(0001) slab in vacuum with 6 cation layers cleaved from bulk wurtzite GaN (space group P6_3mc), OH⁻/H⁺ adsorbed on the positive/negative polar surface, 2 of each per 2×2 supercell of area 35 Å²; r2SCAN+rVV10 (remark: not checked against measurements); average bond length of 4-fold coordinated N at the positive polar surface 1.99 Å; average Bader charge on N atoms bonded to 4 cations at the positively polarized surface -1.58 e; mean metal–NH2 distance for NH2 bonded to 2 metal atoms at the positive polar face 2.10 Å; mean Bader charge on NH2 bonded to 2 cations at the positive polar face -0.55 e; average bond length of 3-fold coordinated O at the positive polar surface 2.02 Å; average Bader charge on O atoms bonded to 3 cations at the positively polarized surface -1.27 e